First-principles data

Task: estimate the PET-MAD-S 1.6 (machine-learned potential) result for a neutral niobium monovacancy (next to 3 S and 3 Se) in ordered NbS1.5Se0.5 in P3m1 (24-atom cell, μi = μi(pure element)) (remark: doubtful: it includes the strain energy of another functional's geometry).
Answer: formation enthalpy 5.0 eV

Task: estimate the PET-OMat-S (machine-learned potential) result for a neutral selenium-on-sulfur antisite defect in ordered CdS0.5Se0.5 in P-4m2 ((001) biaxial strain ε = +1.5%, 32-atom cell, relative to the pure elements).
Answer: formation enthalpy 0.0 eV

Task: estimate the PET-OMAD-S (machine-learned potential) result for a neutral selenium monovacancy (site 5 of 5) in Pt3TeSe5 in Cm (27-atom cell, μi = μi(pure element)) (remark: doubtful: it includes the strain energy of another functional's geometry).
Answer: formation enthalpy 2.2 eV

Q: What does MACE-MPA-0 (machine-learned potential) give for a neutral silicon monovacancy in Zn2SiO4 phase II (28-atom cell, μi = μi(pure element))?
A: The formation enthalpy is 14.2 eV.

Q: What does PBEsol+D3(BJ) give for neutral interstitial gallium in AuCu3-type LuGa3 (Lu-rich environment, 32 atoms per supercell) (remark: doubtful: it includes the strain energy of another functional's geometry)?
A: The formation enthalpy is 1.5 eV.

Task: estimate the r²SCAN+rVV10 result for a neutral oxygen monovacancy (next to 4 Ge) in ordered Sn0.5Ge0.5O in P4/nmm (32-atom cell, μi = μi(pure element)).
Answer: formation enthalpy 4.4 eV

Task: estimate the PBE+D3 result for a neutral antimony monovacancy (site 3 of 3) in BiSbTe2 in P3m1 (36-atom cell, μi = μi(pure element)) (remark: doubtful: it includes the strain energy of another functional's geometry).
Answer: formation enthalpy 1.9 eV

Task: estimate the GGA-PBEsol result for a neutral hafnium monovacancy in Hf2CSn MAX phase (32-atom cell, μi = μi(pure element)) (remark: doubtful).
Answer: formation enthalpy 4.1 eV

Q: What does GGA-PBEsol give for a neutral Zr vacancy in ZrNi4Zn in F-43m (24-atom cell, from the pure elements)?
A: The formation enthalpy is 4.2 eV.

Task: estimate the PET-MAD-S 1.6 (machine-learned potential) result for a neutral H interstitial in Ti6GaBSb in P-6 (27-atom cell, from the pure elements).
Answer: formation enthalpy -0.6 eV

Q: What does GFN1-xTB (tight binding) give for a neutral Ir interstitial in fcc Ir in Fm-3m (27-atom cell, from the pure elements)?
A: The formation enthalpy is 4.9 eV.

Q: What does MACE-MPA-0 (machine-learned potential) give for a neutral Si interstitial in Zn4GeSiO8 in I-4 (28-atom cell, from the pure elements)?
A: The formation enthalpy is 2.7 eV.

Q: What does PET-OMAD-S (machine-learned potential) give for a neutral lead monovacancy (site 2 of 4) in Pb4SnSe2Te3 in Cm (30-atom cell, μi = μi(pure element))?
A: The formation enthalpy is 1.2 eV.

Q: What does GGA-PBE give for a neutral magnesium-on-aluminum antisite defect in AlGaMgO4 in R3m (28-atom cell, μi = μi(pure element)) (remark: doubtful: it includes the strain energy of another functional's geometry)?
A: The formation enthalpy is 2.5 eV.

Q: What does PET-MAD-S 1.6 (machine-learned potential) give for neutral interstitial boron in face-centered cubic Li (36-atom cell, μi = μi(pure element))?
A: The formation enthalpy is 1.9 eV.

Q: What does GGA-PBE give for a neutral H interstitial in CrF3 in R-3c (32-atom cell, Cr-rich)?
A: The formation enthalpy is 1.2 eV.